Computed values

Within ωB97M-V/SMD//B3LYP-D4, the aqueous reaction SiF3(N(SiH3)2) + H2O2 → SiF3(OOH) + SiH3(NHSiH3) (undissociated molecules at 1 mol/L in pure water, no explicit solvent) (remark: checked against only a few measurements) is found to have a Gibbs free energy change for the reaction at 25 °C of 2.9 kJ mol⁻¹ and an electronic energy difference ΔEel (products minus reactants) of 9.8 kJ mol⁻¹.